First-principles data

oxygen-vacancy–hydrogen complex near the interface of m-HfO$_2$(001) grown on a-SiO$_2$, 0.7 Å into the monoclinic HfO2 from interface 1
functional: HSE06 hybrid DFT
remark: one site in one model; the defect moves or rebonds away from this site; the passivant doesn't stay bonded at the defect; includes a wider rearrangement of the stack; its depth differs with its charge; not checked against measurements
binding energy (positive if bound) relative to interstitial H 4.7 Å into the monoclinic HfO2 (Fermi level at the VBM of monoclinic HfO2): 0.48 eV
binding energy (positive if bound) relative to interstitial H 4.7 Å into the monoclinic HfO2 (Fermi level at mid-gap of monoclinic HfO2): 0.48 eV